VO2 (vanadium dioxide) [No. 44] was studied in r²SCAN+U, where its average QTAIM atomic volume of V equals 7.1 Å^3 and its average QTAIM atomic volume of O equals 13.0 Å^3.

Within r²SCAN+rVV10, C5H4N2O5Sr [No. 14] is found to have an electron effective mass along b of 2.2 m₀, an electron effective mass at 2° from the c axis of 7.9 m₀ and an effective electron mass at 2° to the a* axis of 12 m₀.

SrMgSn [No. 129] was studied in r2SCAN, where its ε_1 at 633 nm equals 25 and its imaginary relative permittivity (2nk) at 633 nm equals 20.

Within r2SCAN, Ta3Nb4W [No. 123] is found to have a maximum ρλ over the transport axes of 5.16 ×10⁻¹⁶ Ω m².